First-principles data

| Compound | Space group | Theory | Average B-site bond length (4 nearest neighbors) [Å] |
|---|---|---|---|
| In₂GaBSb₄ | Pm | PBEsol | 2.366 |
| GaB₄As₅ | Cm | r2SCAN | 2.103 |
| B₄PAsSb₂ | Pm | PBE | 2.162 |
| In4BP3Sb2 | Cm | PBEsol | 2.187 |